Calculated properties

HSE06 predicts that a pair made of a La substitutional on Hf and a vacant O site (La$_\text{Hf}$–Va$_\text{O}$) in HZO (HfZrO$_4$) (#7) (polar orthorhombic phase, Hf and Zr in alternate (001) planes, charge -2, spin 1/2, on the O site with 2 Hf and 1 Zr at a mean 2.11 Å, about C1 symmetry, nucleus: O with 2 Hf at 2.12 to 2.23 Å and 2 Zr at 2.17 to 2.19 Å, 2.19 Å from the atom with the most spin) has a smallest-magnitude principal value of the ¹⁷O hyperfine tensor of -1.22 MHz, a principal component of A(¹⁷O) with the second-largest magnitude of -1.48 MHz, a ¹⁷O HFC principal value A$_{ii}$ (greatest in magnitude) of -14.8 MHz and an A$_{iso}$^core(¹⁷O) of 2.91 MHz.

HSE06 predicts that an O atom (bonded to 1 Si at 1.60 Å and 1 Al at 1.68 Å with an angle of 121°; bonded to the added Al; 4.3 Å into the amorphous SiO2 from the interface) at a Si dangling bond (backed by three O) with Al in place of the Si (charge 0; 3.2 Å into the amorphous SiO2 from the interface) in a stack of SiO2 on Si(001) (remark: one small model of the interface) has an O IAO charge (ground state) of -0.95 e.

HSE06 ΔSCF on r²SCAN+rVV10 geometries gives an N atom (in C11H24N3Zr; bonded to 2 C and Zr) of reacted ZrCp(NMe2)3 (turned into C11H24N3Zr (with H from the slab, on Hf and O)) on hydroxylated m-HfO$_2$(001) at a bridging OH coverage of 7.6 nm⁻² (adsorbed at an areal density of 0.95/nm²) (remark: its lab check passed, but had no case like this; other products may be lower) a N 1s core ionization energy (relative to the vacuum level of the surface with no adsorbate, calibrated using one experimental peak) of 402.64 eV.

r²SCAN+rVV10 gives an isolated slab with 6 metal-atom layers built from bulk ferroelectric Pca21 Hf$_{0.5}$Zr$_{0.5}$O$_2$ in the (010) orientation (polar axis c, Hf and Zr in alternate planes, 2×1 cell, bare, doped with 1 La for Hf and 1 interstitial H per 53 Å² cell, dopants in the outermost cation layer) (remark: not checked against measurements) a mean effective co-ordination number of lanthanum of 4.8, an average nearest-neighbor bond length of La of 2.370 Å, a mean La Bader charge of 2.17 e, a shortest interatomic distance between La and H of 3.28 Å and a bond-vector change averaged over bonds far from the dopants of 0.01 Å.

RPBE//rev-vdW-DF2 gives CH3CHI adsorbed on Ru(0001) precovered with 1.9 (EtCp) per nm² (1.59 nm² cell) (remark: the same calculation in rev-vdW-DF2 missed its lab check on clean surfaces) a formation energy referenced to gas-phase CH$_4$, HI and H$_2$ of 3.64 eV.

r²SCAN+rVV10 gives the band of the C-H stretch of CH2 bonded to C and N (mixed with the symmetric C-H stretch of CH3 bonded to N; the lower in wavenumber of 2 such; 2 modes per cell) at the reacting site before the step N-Hf(NH2)(NEtMe)2* + NH3 → N-Hf(NH2)2(NEtMe)* + HNEtMe (earlier: Hf(NEtMe)4 binds at N-H and loses NEtMe as HNEtMe, then NH3 replaces the grafted group's NEtMe with NH2, releasing HNEtMe) on β-Si$_3$N$_4$(0001) with NH$_2$ and NH coverages of 6.0 and 6.0 nm⁻² (cell area 1.5 nm²) (remark: such values missed their lab check in r2SCAN+rVV10) an intensity-weighted average harmonic wavenumber of 2907 1/cm and a Morse-estimated fundamental ν$_{01}$ of 2769 1/cm.

BEEF-vdW on rev-vdW-DF2 geometries gives an ordered monolayer of the phosphonic acid C11H23O3P (R-PO(OH)2 → RPO3H* + H*, R = undec-10-enyl, H* on a surface anion) on bare (-111) surface of the monoclinic polymorph of ZrO$_2$ (areal density 4.51 nm⁻², 2-molecule supercell) (remark: not checked against measurements; a proton has passed between the heads, so the equation gives their average form) an energy change per molecule on reaction of the gas with the uncoated surface (negative if energy is released) of -2.40 eV.

PBEsol predicts that the band of the bend of OH bonded to Si (mixed with the Si-O stretch of OH bonded to Si; motion of the slab's own bonds; the higher in wavenumber of 2 such; one mode per cell) at the reacting site before the step O-HfCl3* + O → O-HfOCl2* + Cl (earlier: HfCl4 binds at O-H and loses Cl as HCl) on Q³ α-cristobalite SiO$_2$(101) surface (4.9 SiOH nm⁻²) (cell area 1.6 nm²) (remark: not checked against measurements; rough, from few k-points) has an IR intensity per cell summed over both in-plane directions of 140 km/mol.

PBEsol ΔSCF on r²SCAN+rVV10 geometries gives a surface Si atom (bonded to 4 Si, and to Cu of the adsorbate; 1.1 Å below the adsorbate-free surface's top heavy atom) beside the adsorbed product of the step Si-H* + Cu(acac)2 → Si-Cu(acac)* + Hacac on Si(100)-(2×1), with one H on each dimer atom (coverage 0.85 per nm²) (remark: its lab check passed, but had no case like this; the product may have lower forms) a Si 2p3/2 core ionization energy (relative to the vacuum level of the surface with no adsorbate, calibrated using one experimental peak) of 104.20 eV and a Si 2p3/2 core-level shift with respect to the substrate line of 0.21 eV.

HSE06 on r²SCAN geometries gives a Zn atom (bonded to 4 O; to 5 O without the defect; 2.83 Å from the defect) at an O vacancy holding two H (charge +2; as one H on metal and a hydroxyl; the missing O was bonded to 2 Ga and 1 Zn; nearest metals Ga at 1.7 Å, Zn at 2.0 Å, Ga at 2.5 Å, Zn at 2.9 Å and Ga at 3.1 Å) in a-GaZnO (Ga:Zn = 2:1) (remark: such values missed their lab check; a learned potential made the glass; includes a lasting rearrangement of the glass) a zinc-67 quadrupolar coupling C_Q of 24.4 MHz.

ωB97M-V/C-PCM//B3LYP-D4 gives aqueous Zr-O scission with the HF/H$_3$O⁺ pair as the etchant (Zr(OH)F$_2$-OZr(OH)$_3$ cluster for ZrO$_2$) (route starting with metal binding of the new group, in 1 M pre-associated etchant with 3 extra explicit solvent waters) (remark: this method missed its lab check; the change with temperature is unreliable; the metal has fewer neighbors than in many solids, so may react far more easily than its film; the metal may hold too few waters; ωB97M-V's barriers on metals are below measured ones; forms with a further bridge, which can be much lower, were left out) a log10 of the reaction rate per bond in 1/s from the Eyring equation at 80 °C with the preassociated etchant complex at 1 M of 5.6.

RPBE ΔSCF on r²SCAN+rVV10 geometries gives a Ga atom (bonded to 3 C, and to 3 Co of the surface) of intact adsorbed GaMe3 on clean (0001) surface of cobalt (adsorbed at an areal density of 1.19/nm²) (remark: not checked against measurements; at best metastable, as a reacted form is lower) a work-function-corrected Ga 2p3/2 core-level shift relative to Ga bonded to 3 C in gaseous GaMe3 (adsorbate-free surface Φ added) of -2.51 eV.

rev-vdW-DF2 gives the dissociation of adsorbed HCOOH to adsorbed HCOO and H on Rh(111) with 1.3 preadsorbed acetylacetonate ligands per nm² (1.57 nm² cell, acac: acetylacetonate) (remark: not checked against measurements) a reaction energy at infinite separation of the adsorbed species of -0.66 eV.

PBEsol gives the band of the rock of CH3 bonded to three Mo (the higher in wavenumber of 2 such; one mode per cell) at the reacting site before the step Me* → CH2* + H* (earlier: Me is adsorbed alone) on bare Mo(110) (1.1 nm² cell) (remark: not checked against measurements) an absolute IR intensity A per cell (E-field perpendicular to the surface) of 0.0 km/mol.

ωB97M-V//ωB97X-D3(BJ) predicts that the vapor-phase conversion of SiH(CH$_3$)$_3$ and SiCl(CH$_3$)$_3$ into SiHCl(CH$_3$)$_2$ and Si(CH$_3$)$_4$ by exchange of ligands (remark: not checked against measurements) has a singlet TS enthalpy at 298 K with respect to the isolated reactants (step 1 of 2) of 222.0 kJ/mol.

HSE06 on r²SCAN geometries gives Cu interstitial at the As-core 30° Shockley partial dislocation in aluminum arsenide (AlAs) (#216) (Burgers vector 1/6⟨112⟩, line along ⟨110⟩, glide plane (111), core structure: glide set, with its core atoms paired along the line, one defect per 16.1 Å of line) (remark: the same calculation in r2SCAN missed its lab check in Si; includes the potential of a charged line, which depends on the cell) a binding energy to the dislocation (positive = attractive) for a mid-gap Fermi level, charge state -1 at the core and +1 in the bulk of 1.03 eV, a defect–dislocation interaction energy at defect charge q = +1, with attraction counted as positive of -0.10 eV and a defect–dislocation interaction energy at defect charge q = -1, with attraction counted as positive of 3.23 eV.

ωB97X-D3(BJ) predicts that the gas-phase protolysis Mo(N(CH$_3$)$_2$)4 + HCOOH → Mo(N(CH$_3$)$_2$)3(HCOO) + HN(CH$_3$)$_2$ has a Mo-O distance (new bond, first product) of 2.11 Å, a Mo-O Mayer BO (bond formed, product 1) of 0.86, a first product's Hirshfeld charge on molybdenum of 0.66 e, a distance between the newly bonded H and N atoms in the second product of 1.01 Å and a Mayer bond order (MBO) of the newly formed H–N bond in the second product of 0.98.

LAK on r²SCAN geometries gives an In atom (bonded to 5 O; 3.23 Å from the defect) at an O vacancy (charge +2; the missing O was bonded to 1 In, 1 Ga and 1 Zn; nearest metals Zn at 2.3 Å, In at 2.4 Å, Ga at 2.6 Å, In at 3.0 Å and In at 3.2 Å) in amorphous In-Ga-Zn oxide (In:Ga:Zn = 2:3:1) (remark: such values missed their lab check, which had only other elements; a learned potential made the glass; includes a lasting rearrangement of the glass) a QCC C_Q for In-115 of 187 MHz.

RPBE at r²SCAN's lattice predicts that a pair made of a Mo substitutional on In and a N substitutional on O (Mo$_\text{In}$–N$_\text{O}$) in bixbyite indium oxide (#206) (charge +2, C1 symmetry, local vibrational mode: the highest of 4 found about its light atoms, mainly a stretch of Mo-N) (remark: its lab check passed, but had no case like this) has a harmonic vibrational wavenumber of 901 1/cm.

PBEsol gives Au migration along the coincidence-lattice interface of Cu(111) with Si-terminated 3C-SiC(111) (13:9 coincidence cell, rotation angle 13.9°, SiC strained by -1.4% and -1.4%) (remark: the same calculation in r2SCAN missed its lab check; an idealized interface) an E$_m$ of the Au–vacancy complex on Cu sites, ∥ [-101] of 0.91 eV and an E$_m$ of the Au–vacancy complex on Cu sites, ∥ [1-21] of 0.91 eV.

rev-vdW-DF2 predicts that an ordered monolayer of the phosphonic acid C7H9O3P (R-PO(OH)2 → RPO3H* + ½ H2, R = benzyl) on clean RuAl(110) surface (remark: not checked against measurements; r2SCAN+rVV10's magnetism here may be an artefact; a small difference, which magnifies errors) has an incremental reaction energy per added molecule (3.19 → 3.99 nm⁻², negative if exothermic) of -2.0 eV.

r²SCAN with half a core hole gives an O atom (neighbours Zn at 1.90 Å (which has 4 O), Zn at 1.93 Å (4 O), Zn at 1.95 Å (4 O), Zn at 1.97 Å (4 O)) in amorphous In-Zn oxide (In:Zn = 1:5) (defect-free, quenched sample 5, 1 eV broadening, energy scale calibrated to ZnO's measured peak) (remark: such values missed their lab check; a learned potential made the glass) a rising-edge energy at 0.25 Mb in the O K-edge absorption spectrum of 532.28 eV, an O K-edge absorption centroid position in the 528–548 eV window of 539.43 eV, an O K-edge XAS peak position (1st of 3 peaks) of 537.1 eV, an energy of the 2nd of 3 maxima in the oxygen K-edge X-ray absorption spectrum of 543.5 eV and an energy position of peak 3 of 3 in the O K-edge absorption spectrum of 546.8 eV.

RPBE//rev-vdW-DF2 predicts that the dissociation of adsorbed HCOOH to adsorbed CHOH and O on Ir(111) with 1.9 preadsorbed acetylacetonate ligands per nm² (1.61 nm² cell, acac: acetylacetonate) (remark: the clean surface's cell may differ in width) has a ΔE$_a$,app (covered − clean), with gas-phase reference states of 0.04 eV.

r2SCAN gives Li migration by the vacancy mechanism in Ta2C (P-3m1) (on Ta's site, paired with a vacancy of Ta, rich limits set by the pure elements or spontaneous vacancies, ignoring other compounds) (remark: this method missed its lab check; diffusion in real samples may be far faster) a diffusion activation energy at the equilibrium vacancy concentration under Ta-rich conditions of 8.11 eV and a diffusion activation energy at the equilibrium vacancy concentration under C-rich conditions of 7.01 eV.

HSE06 gives a pair made of a Sc substitutional on Ga and a N interstitial (Sc$_\text{Ga}$–N$_\text{i}$) in wurtzite gallium nitride (charge 0, spin 1/2, about C1 symmetry, nucleus: Ga with 4 N at 1.91 to 1.95 Å, 2.54 Å from the atom with the most spin) (remark: the isotropic part lacks core polarization) a ⁶⁹Ga isotropic hyperfine coupling of 174 MHz and an axial hyperfine coupling constant b of ⁶⁹Ga (with A∥ = a + 2b) of 18.5 MHz.

rev-vdW-DF2//r²SCAN+rVV10 predicts that the reaction O-In(NMe2)2* + H2O → O-In(NMe2)(OH)* + HNMe2 (co-reactant's ligand exchange; following O-H* + In(NMe2)3 → O-In(NMe2)2* + HNMe2; the grafted In is bonded to one O and one OH of the surface) on hydroxylated rutile SnO2(110), with 4.7 terminal OH and 4.7 bridging OH per nm² (1.29 nm² cell) (remark: r2SCAN+rVV10 missed its lab check on barriers; sensitive to the slab's thickness; the starting fragment isn't quite the equation's) has an E$_a$ (relative to the adsorbed state) of 0.48 eV, a TS energy vs. separated reactants of -0.44 eV, a reverse barrier height with respect to the products in their adsorbed state of 0.55 eV and an effective energy barrier including the desorption step (largest climb from any state to any later state) of 0.76 eV.

r²SCAN+rVV10 gives the reaction Zr(Me2amd)* + F* + H(Me2amd)(g) → Zr(Me2amd)2* + HF(g) (Me2amd = N,N'-dimethylacetamidinate) at a top Zr atom (originally bonded to 6 F) on β-ZrF$_4$(-111) surface (1.80 nm² surface cell) (remark: not checked against measurements) an energy change on ligand uptake of 1.09 eV.

r²SCAN+rVV10 gives vacancy-compensated In-doped Pca2₁ HfO$_2$, In on 6.25% of cation sites and vacancies on 1.56% of O sites (Hf$_{30}$In$_2$O$_{63}$ SQS (one configuration), (001) film strained biaxially by 0%, collective polarization reversal, anions crossing the cation planes, Pbcm-mediated) an average relative displacement of anions and cations on polarization reversal of 0.707 Å and an effective charge of an anion over its travel of -2.04 e.

harmonic transition-state theory on optB88-vdW//rev-vdW-DF2 predicts that the reaction cyclo[C(CH3)CH2CH2CHCH]* → MeCpH* + H* on Si-terminated ZrSi2(021) (axes c < a < b) (MeCpH: 1-methylcyclopentadiene) (remark: the same calculation in rev-vdW-DF2 missed its lab check on barriers) has a lg(k$_{fwd}$/s⁻¹) at 200 °C of 1.9, a lg(k$_{fwd}$/s⁻¹) at 300 °C of 3.9, a lg(k$_{fwd}$/s⁻¹) at 400 °C of 5.2 and a log10 of the reverse rate constant in s⁻¹ at 300 °C, per site at unit coverages of 3.1.

PBEsol gives randomly placed Hf atoms on Sc sites in Al3Sc (Pm-3m) (12.0 per 100 lattice sites, or 48% of the Sc sites) a minimum Hf–Hf nearest-neighbor distance of 4.05 Å, a d$_{min}$(Hf–Sc) of 4.04 Å, a d$_{min}$(Hf–Al) of 2.86 Å, a minimum Sc–Sc nearest-neighbor distance of 4.05 Å, a d$_{min}$(Sc–Al) of 2.86 Å and a minimum Al–Al nearest-neighbor distance of 2.86 Å.

harmonic transition-state theory on rev-vdW-DF2 predicts that the reaction cyclo[CH(SiI2)CHCHCHCH]* → (Cp)* + SiI2* on Mo/Si-terminated tetragonal MoSi2(110) (remark: this method missed its lab check on barriers) has a lg(k$_{fwd}$/s⁻¹) at 200 °C of 4.6, a lg(k$_{fwd}$/s⁻¹) at 300 °C of 6.3, a lg(k$_{fwd}$/s⁻¹) at 400 °C of 7.4 and a log10 of the reverse rate constant in s⁻¹ at 300 °C, per site at unit coverages of 8.3.

r²SCAN on HSE06 geometries predicts that a pair made of an Al substitutional on Si and a Cl substitutional on C (Al$_\text{Si}$–Cl$_\text{C}$) in 4H-silicon carbide (4H polytype, charge -1, spin 1/2, on the hexagonal site of C and the quasi-cubic site of Si, about C1 symmetry, nucleus: Cl with 2 Si at 2.17 to 2.47 Å and 1 Al at 2.25 Å, part of the defect, 2.47 Å from the atom with the most spin) (remark: the isotropic part lacks core polarization; in a test radical the isotropic part was over 25% off the all-electron value) has a Fermi contact term for ³⁵Cl of 38.4 MHz and a ³⁵Cl dipolar hyperfine constant T (A∥ = a$_{iso}$ + 2T) of 2.14 MHz.